Computed values

Compound & Case & Method & Remark & Impurity segregation energy from the most stable site in the ruthenium bulk (negative if the impurity is bound) [eV] \\
\hline
hcp Ru asymmetric 86° GB (8 -9 1 5)/(4 -3 -1 -15) with interstitial O & ML-potential energy ranking 120 of 143 (1 = lowest energy), solute loading 0.97 atoms per nm² & GGA-PBEsol & not checked against measurements; the solute changed the boundary's structure & -0.55 \\